compound, case, functional, remark, result
monoclinic HfO₂, "native O interstitial next to a substitutional Zr impurity at the Hf site, charge -1, spin 1/2, about C1 symmetry, nucleus: O with 1 O at 2.03 Å and 3 Hf at 2.08 to 2.20 Å, 2.03 Å from the atom with the most spin", DFT-HSE06, this charge is never the stable one, net p spin on the atom (in its PAW sphere) 0.335 electrons
"SiO₂(101) (α-cristobalite, 4.9 single silanols/nm²)", "band of the Hf-O stretch of OH bonded to Hf (mixed with the Ti-O stretch of O bonded to C, Hf and Ti; Hf-O stretch of O bonded to Hf and Ti; 2 modes per cell) at the reacting site after the step Hf-O-H* + Ti(OMe)4 → Hf-O-Ti(OMe)3* + MeOH (earlier: HfCl4 binds at O-H and loses Cl as HCl, then H2O replaces the grafted group's Cl with OH, releasing HCl (three times)), cell covering 1.6 square nanometres", r2SCAN+rVV10, "such values missed their lab check in r2SCAN+rVV10; the product may have lower forms; less sure, as it couples to atoms that were held", harmonic wavenumber (intensity-weighted mean) 528 cm-1; harmonic wavenumber with D in place of H 515 cm-1